Computed values

Calculations on tricarbonyl(trimethylenemethane)ruthenium adsorbed on a full inhibitor layer of 2,2,6,6-tetramethyl-3,5-heptanedione (enol) (bound by Hthd → C11H19O2* + ½ H2; 1.9 per nm²) on bare Ru(0001) slab (1.57 nm² cell) with optB88-vdW//r²SCAN+rVV10 (remark: not checked against measurements; the adsorbed precursor has a lower state, perhaps behind a barrier) yield a molecular adsorption energy, E(surface + molecule) − E(surface) − E(molecule) of -0.73 eV.
With r²SCAN+rVV10, we obtain for dichlorobis(cyclopentadienyl)hafnium adsorbed on a full inhibitor layer of butanethiol (bound by BuSH → C4H9S* + ½ H2; 6.1 per nm²), less one molecule per cell, on bare Cu(111) (1.48 nm² cell) a minimum interatomic distance between Cl of the adsorbed molecule and H of the inhibitor layer of 2.79 Å, a precursor Hf height above the top non-hydrogen atom of the undisturbed layer of 2.3 Å and a total Bader charge of the adsorbed molecule of 0.01 e.
With PBE0-D3(BJ)//ωB97X-D3(BJ), we obtain for the splitting of a free MoOI2 molecule into neutral MoOI and I fragments (remark: not checked against measurements) a bond dissociation energy (BDE) at 0 K of 3.15 eV.
With r²SCAN+rVV10, we obtain for the etch step (*C)3SiH + Br(g) → (*C)3Si• + HBr(g) (Br• taking H) on 4H-SiC(0001) with a monolayer of H (one on each outermost Si atom) (0.98 nm² cell) (remark: on the hexagonally stacked one of this polytype's two terraces) a change in outward dipole moment per cell after the reaction step and removal of any gaseous product, relative to the surface before the step of -0.01 e Å.
Calculations on the deprotonation of aqueous [Fe(C3H4N2)(H2O)5]³⁺ to give [Fe(C3H4N2)(OH)(H2O)4]²⁺ and H⁺ (ligand, in any protonation state: pyrazole) with PBE0-D3(BJ)/SMD//B3LYP-D4 with 12 explicit outer waters (remark: the same calculation in ωB97M-V/SMD missed its lab check; the method's mean absolute error on like measurements is 2.2 log units) yield a −log Ka at 25 °C of 1.0.
Calculations on a free-standing (011) slab of polar orthorhombic (Pca21) ZrO2 with 8 cation layers (polar axis c, with 1 × (O replaced by 2 F) on each face per 38 Å² cell, faces named by its polarization as cut) with r²SCAN+rVV10 (remark: not checked against measurements; the film left that phase as it relaxed, and what it became depends on the search) yield an effective coordination number (ECoN) of cation layer 1 from the positive polar face of 5.6, an effective coordination number (ECoN) of cation layer 2 from the positive polar face of 6.9, an effective coordination number (ECoN) of cation layer 3 from the positive polar face of 6.2, an effective coordination number (ECoN) of cation layer 4 from the positive polar face of 6.2, an effective coordination number (ECoN) of cation layer 5 from the positive polar face of 6.1 and an effective coordination number (ECoN) of cation layer 6 from the positive polar face of 6.2.
Calculations on dissociation of adsorbed HCHO into adsorbed CH2 and an adsorbed O atom on Al-terminated γ-TiAl(110) with harmonic transition-state theory on RPBE//rev-vdW-DF2 (remark: a structure isn't fully relaxed; may include the slab's own magnetism) yield a log10 kf(200 °C) in s⁻¹ of 8.3, a log10 kf(300 °C) in s⁻¹ of 9.2, a log10 kf(400 °C) in s⁻¹ of 9.9, a log₁₀(k_−1/s⁻¹), reverse step, per site with θ = 1 for each reacting adsorbate, T = 300 °C of -5.9 and a log10 of the probability of reaction per surface impingement from the gas at 300 °C of 0.0.
With optB88-vdW//rev-vdW-DF2, we obtain for the reaction Co(CO)3(NO)* → Co(CO)3* + NO* on Co/Si-terminated CoSi(100) precovered with 6.8 Cl per nm² (1.17 nm² cell) (remark: the same calculation in rev-vdW-DF2 missed its lab check on clean surfaces' barriers; the surface itself rearranges; the layer rearranges into a higher form than its reference, and a lower one may exist) a transition-state energy referenced to the vapor-phase reactant of -0.20 eV.
Calculations on a W-for-Al substitution (W_Al) in alpha-Al2O3 (neutral, 3 unpaired electrons, 1e20 defects/cm³, averaged over directions) with r²SCAN + T-matrix and Boltzmann transport (remark: this method missed its lab check; leaves out scattering by the defect's spin or reorientation; may not be converged in the phonon mesh) yield a κ_lat at 300 K with the defects modeled as pure mass disorder of 27.9 W m⁻¹ K⁻¹ and a lattice thermal conductivity at 300 K with defect scattering from force-constant changes only of 34.9 W m⁻¹ K⁻¹.
With transition-state theory on HSE06-D3(BJ)//r²SCAN+rVV10, we obtain for the etch step (*Si)3Si(CH3) + HF(g) + HF(g) → (*Si)2SiF(CH3) + *SiH + HF(g) (HF breaking the Si-Si back bond, with a second HF as the proton's relay) on fully CH3-capped Si(111) (1:1 ratio of CH3 to top-layer Si) (1.15 nm² cell) (remark: r2SCAN+rVV10 missed its lab check on barriers) a log10 k (k in s⁻¹, reaction from the adsorbed state, 25 °C) of -24.5, a log10 k (k in s⁻¹, reaction from the adsorbed state, 250 °C) of -10.0 and a log10 k (k in s⁻¹, reaction from the adsorbed state, 600 °C) of -2.3.
Calculations on a free-standing (100) film of 8 cation layers cut from body-centred tetragonal (P42/mnm) AlN (indexed on a 5.3 × 5.3 × 3.1 Å cell, bare) with r²SCAN+rVV10 (remark: not checked against measurements) yield a longitudinal surface stress along the 3.10 Å edge of the surface cell (negative if compressive) of -2.59 N/m, a surface stress component perpendicular to the 3.10 Å axis (positive in tension) of -2.95 N/m and a magnitude of the shear component of the surface stress along the 3.10 Å axis of 0.00 N/m.
Calculations on the reaction RuCpEt(CO)2 → C9H9O2Ru* + H* (by C-H scission; RuCpEt(CO)2 = dicarbonyl(cyclopentadienyl)(ethyl)ruthenium) on bare Mo(110) slab (1.12 nm² cell, gas at 10 Pa) with transition-state theory on rev-vdW-DF2//r²SCAN+rVV10 (remark: this method missed its lab check on sticking probabilities; with estimated vibrations) yield a log10 of the net rate per site in s⁻¹ at 150 °C, for this reaction in the absence of competing ones of 4.2, a log10 of the net rate per site in s⁻¹ at 250 °C, for this reaction in the absence of competing ones of 4.2, a log10 of the net rate per site in s⁻¹ at 350 °C, for this reaction in the absence of competing ones of 4.1 and a log10 of the net rate per site in s⁻¹ at 450 °C, for this reaction in the absence of competing ones of 4.1.
Calculations on the gas-phase reaction Hf(MeCp)2(CH3)2 + Si(OH)(NH2)3 → Hf(OSi(NH2)3)(MeCp)(CH3)2 + MeCpH (second reactant: a molecular model of a silanol on nitride; surface modeled: silicon nitride; MeCpH: 1-methylcyclopentadiene) with ωB97X-D3(BJ) yield a molar activation entropy from infinitely separated reactants along the singlet reaction path at 1 bar and 298 K of -198.7 J/(mol K) and a ZPE contribution to ΔH‡ relative to the separated reactants on the singlet surface of -11.4 kJ/mol.
With r²SCAN+rVV10, we obtain for P21/c HfO2 (clamped to the polar phase's (111) plane at +2% biaxial strain, in its own lowest orientation) (remark: not checked against measurements) a mean static relative permittivity at constant strain of 18.4, a static permittivity normal to the film at fixed strain, with its long axis at about 55° to the film's normal, its twofold axis at about 55° to the film's normal and the normal within its obtuse angle of 19.2, a direction-averaged optical permittivity of 4.72, a lowest principal static κ at fixed strain of 15.3, an intermediate principal static dielectric constant at constant strain of 19.4 and a highest principal static relative permittivity at constant strain of 20.3.
Calculations on one HF molecule in SiN:H (amorphous, H content 20 at.%, model Si44N62H26) (at one cell's bottleneck, in a ring of 9 Si and 9 N atoms, centred 1.58 Å from the nearest atom of the undisturbed glass, closest contact H to N 1.40 Å) with r²SCAN on r²SCAN+rVV10 geometries (remark: not checked against measurements; the glass is a bond-switching model; for the intact gas, which may also react with the glass) yield a percolation barrier for permeation through the glass, measured from the free gas of 0.04 eV and an ETS − E_min for diffusion (TS: highest point of the easiest path through the glass, min: lowest-energy site) of 0.58 eV.
Calculations on the aqueous cleavage of the Si-Cl bond of Si(OSiH3)3-Cl (a cluster model of SiO2 with leftover Cl) by water (3 further explicit waters, in pure water, direct path with no adduct) with LC-ωPBE-D3(BJ)/SMD//B3LYP-D4 (remark: this method missed its lab check) yield a free energy of activation ΔG_act (25 °C, max. rise from reactants or any prior minimum) of 50.4 kJ/mol and a per-bond log10 TST rate (rate in s⁻¹) in water alone at T = 25 °C of 4.0.
Calculations on a pseudomorphically strained Pd thin film on an adsorbate-free W-terminated WC(0001) substrate with r²SCAN+rVV10 (remark: this method missed its lab check on wetting; this method wrongly makes the bulk metal magnetic) yield a formation energy per atom of monolayer 1 relative to the unstrained bulk metal (negative = wetting) of -0.86 eV, a formation energy per atom of monolayer 2 relative to the unstrained bulk metal of -0.08 eV, a formation energy per atom of monolayer 3 relative to the unstrained bulk metal of 0.22 eV and an excess surface energy of the monolayer-covered substrate over the bare substrate, bulk-metal reference of -1.89 J/m2.
With r²SCAN+rVV10, we obtain for lone calcium adatom on suspended monolayer 1H-WSe2 with a tungsten monovacancy (remark: not checked against measurements; assumes that the spin changes freely; leaving the opening costs more) a ΔE‡ for passage through the sheet from the most stable site of 2.49 eV.
With r²SCAN+rVV10 on rescaled PBEsol geometries, we obtain for the surface step with line direction [1-10] on the (110) plane of W (space group Im-3m) (unreconstructed, one layer high, from the vicinal (5 5 -2) surface with terraces 7.9 Å wide) (remark: such dipoles came out smaller than the few measured ones) a step dipole per period along the edge (positive values lower the work function) of 0.481 D.
Calculations on a 4-layer stack of InSe in AbbA BccB CbbC BccB stacking (sites lettered from the bottom, anions in capitals) with r²SCAN+rVV10 yield an in-plane lattice parameter a constrained to the monolayer value of 4.005 Å.
Calculations on CH3C(CH)CH2 on the Si-terminated (110) surface of Mo3Si with RPBE//rev-vdW-DF2 (remark: the same calculation in rev-vdW-DF2 missed its lab check) yield a reaction energy of formation from gaseous CH4 and gaseous H2 of 4.50 eV.
Calculations on vacancy-compensated Sr-doped Pca2₁ Hf0.75Zr0.25O2, Sr on 3.12% of cation sites and vacancies on 1.56% of O sites (stress-free, one quasi-random Hf23Zr8SrO63 cell, single domain, axis 1 the long one and 3 along the polarization as counted from fluorite) with GGA-PBEsol (remark: not checked against measurements) yield an elastic stiffness constant C44 of 85 GPa, an elastic stiffness constant C55 of 82 GPa and an elastic stiffness constant C66 of 117 GPa.
Calculations on a shorted MIM capacitor with a wurtzite Zn0.67Mg0.33O(0001) dielectric and Pt(111) electrodes (8 cation planes thick, ordered alloy with zigzag chains of the rarer cation, fcc Pt strained to fit the film, abrupt single-domain model) with spin-polarized r²SCAN+rVV10 on geometries relaxed without spin (remark: the same calculation in HSE06 missed its lab check) yield an electron Schottky barrier height with polarization pointing away from the interface of 0.46 eV, an electron Schottky barrier height with polarization pointing toward the interface of 1.04 eV, a hole Schottky barrier height with polarization pointing away from the interface of 1.68 eV and a φBp at the interface where P points from the film into the electrode of 1.10 eV.
With binary-encounter-Bethe (BEB) theory on Hartree-Fock orbitals with an ωB97M-V threshold, we obtain for gaseous MoF4 (name: molybdenum tetrafluoride) (remark: not checked against measurements; Hartree-Fock's electronic state may differ from DFT's) a total ionisation cross section σ_ion for 12 eV electrons of 0.127 Å², a total ionisation cross section σ_ion for 15 eV electrons of 0.327 Å², a total ionisation cross section σ_ion for 20 eV electrons of 0.862 Å², a total ionisation cross section σ_ion for 30 eV electrons of 3.11 Å², a total ionisation cross section σ_ion for 50 eV electrons of 5.60 Å² and a total ionisation cross section σ_ion for 70 eV electrons of 6.76 Å².
Calculations on the reaction Ti(N(CH3)2)3(Cp)* → Ti(cyclo[CCHCHCHCH])(N(CH3)2)3* + H* on Si-terminated TiSi(210) (axes b < c < a) with rev-vdW-DF2 (remark: the barrier may be too low, as DFT didn't follow the whole path) yield a r(C···H) of the scissile bond in the transition structure of 1.50 Å, an imaginary frequency of the transition state (magnitude, rigid slab) of 665 cm⁻¹, a q_Bader(ads) at the TS of -0.74 e and a ZPE correction to Ea,fwd of -0.19 eV.
With LAK ΔSCF on r²SCAN geometries, we obtain for an O atom (neighbours Zn at 1.99 Å (which has 4 O), Zn at 2.03 Å (4 O), Ga at 2.09 Å (5 O), In at 2.19 Å (6 O); 3.19 Å from the defect) at an O vacancy holding two H (charge 0; as two H on metals; the missing O was bonded to 1 In, 1 Ga and 2 Zn; nearest metals Ga at 1.9 Å, Zn at 2.1 Å, Zn at 3.1 Å, In at 3.3 Å and In at 3.4 Å) in amorphous InGaZnO4 (cooled at 270 K/ps) (remark: not checked against measurements; a learned potential made the glass; includes a lasting rearrangement of the glass) a ΔEB(O 1s) with respect to the pristine-film O average of 0.23 eV.
With HSE06-D3(BJ)//r²SCAN+rVV10, we obtain for the etch reaction ZrF4(s) + 4 HI(g) → ZrI4(g) + 4 HF(g) of ZrF4(s) (space group C2/c) (remark: only r2SCAN+rVV10 has a lab check's verdict) an overall reaction energy per removed atom of 3.02 eV.
Calculations on the gas-phase dissociation MoHCl3⁻ → MoHCl2 + Cl⁻ with ωB97M-V//ωB97X-D3(BJ) (remark: not checked against measurements) yield an E_diss at 0 K of 2.80 eV.
With harmonic transition-state theory on rev-vdW-DF2, we obtain for *SiH3OCH(CH3)2 → *CH3CH(CH3)O + *SiH3 on the Si-terminated (111) facet of C54-TiSi2 (remark: this method missed its lab check on barriers; a lower path, on which other bonds change too, may exist; the barrier may be too low, as DFT didn't follow the whole path; DFT didn't follow the whole path) a log10 kf(200 °C) in s⁻¹ of 5.0, a log10 kf(300 °C) in s⁻¹ of 6.1, a log10 kf(400 °C) in s⁻¹ of 6.8, a log₁₀(k_−1/s⁻¹), reverse step, per site with θ = 1 for each reacting adsorbate, T = 300 °C of 4.6 and a log10 of the probability of reaction per surface impingement from the gas at 300 °C of -5.6.
With PBEsol on r²SCAN+rVV10 geometries, we obtain for Fe-for-Al substitution at the (10-10) 180° domain wall of wurtzite-structure AlN (the zigzag inversion boundary IDB*, charge 0, one defect per 93 Å² of wall) (remark: not checked against measurements) a trapping energy of the defect at the domain wall, positive if attractive of 0.030 eV and an abs(E_domain 1 − E_domain 2) of the defect of 0.000 eV.
With r²SCAN-D4/SMD//B3LYP-D4 with no outer waters, we obtain for the substitution step from [WO3(OH)]⁻ to [WO2(C6H6O7)(OH)]⁻ in water (C6H8O7 consumed, H2O released) (ligand, in any protonation state: citrate) (remark: not checked against measurements, and ωB97M-V/SMD's mean absolute error on binding constants is 8.1 log units) a log K at 25 °C of 9.0.
With TASK on r²SCAN+rVV10 geometries, we obtain for a shorted capacitor of tetragonal (P4mm) BaTiO3 (001) between Pt(001) electrodes (17 cation planes thick, ending in TiO2, fcc Pt strained to fit the film, abrupt single-domain model) (remark: the same calculation in r2SCAN+rVV10 missed its lab check; carriers spilled into the film in r2SCAN+rVV10, so barriers and fields reflect a pinned band edge, not the interface; includes any change in the interface's bonding) a Φn(P away from electrode) − Φn(P toward electrode) of 0.74 eV.